First-principles data

At the r²SCAN level, a neutral nickel-on-aluminum antisite defect (NiAl) in MgNi<sub>2</sub>Al (Fm-3m, no. 225) (vs. pure elements, 32 atoms/cell) shows a ΔE<sub>f</sub> of 1.78 eV.
At the LDA level, a neutral native phosphorus interstitial (P<sub>i</sub>) in In<sub>4</sub>Al<sub>2</sub>NP<sub>5</sub> (Pm, no. 6) (vs. pure elements, 24 atoms/cell) (remark: doubtful: it includes the strain energy of another functional's geometry) shows a ΔE<sub>f</sub> of 1.80 eV.
At the GGA-PBEsol level, a neutral indium monovacancy (VIn) (site 2 of 2) in In<sub>4</sub>GaAlN<sub>6</sub> (R3, no. 146) (vs. pure elements, 24 atoms/cell) shows a ΔE<sub>f</sub> of 6.04 eV.
At the HSE06 level, a neutral tantalum-on-iron antisite defect (TaFe) in Ta<sub>2</sub>FeB<sub>2</sub> (P4/mbm, no. 127) (vs. pure elements, 30 atoms/cell) (remark: doubtful: it includes the strain energy of another functional's geometry) shows a ΔE<sub>f</sub> of 0.60 eV.
At the GGA-PBEsol level, a neutral native gallium interstitial (Ga<sub>i</sub>) in ordered Ga<sub>0.5</sub>Al<sub>0.5</sub>As (P1, no. 1) (vs. pure elements, 24 atoms/cell) (remark: doubtful) shows a ΔE<sub>f</sub> of 2.43 eV.
According to GGA-PBEsol, a neutral Nb vacancy in TiNbWN3 (P-6) (36-atom cell, from the pure elements) has a ΔE<sub>f</sub> of 3.74 eV.
According to GGA-PBEsol, a neutral barium monovacancy (VBa) in BaSrRhGe (R3m, no. 160) (vs. pure elements, 28 atoms/cell) has a ΔE<sub>f</sub> of 2.02 eV.
According to PET-MAD-S 1.6 (machine-learned potential), a neutral Al vacancy in Mg3CuAl3Ge2 (P31m) (27-atom cell, from the pure elements) has a ΔE<sub>f</sub> of 0.81 eV.